[LAK on r²SCAN geometries] a-InGaZnO4 (low density, 5.24 g/cc), O atom (neighbours Ga at 1.89 Å (which has 3 O), Zn at 1.99 Å (4 O), In at 2.16 Å (6 O), In at 2.39 Å (5 O); 3.27 Å from the defect) at an O vacancy (charge +1; the missing O was bonded to 1 In, 1 Ga and 1 Zn; nearest metals Ga at 1.7 Å, In at 2.2 Å, Zn at 3.0 Å, Zn at 3.4 Å and Zn at 3.8 Å) (remark: a learned potential made the glass; this form is never the stable one in HSE06): s-projected atomic spin population (PAW sphere) = 0.003 electrons, atomic p spin population (PAW sphere) = 0.054 electrons